Simulation summary

CuNi3O4 (Cmmm)
functional: HSE06
calculated band gap: 2.47 eV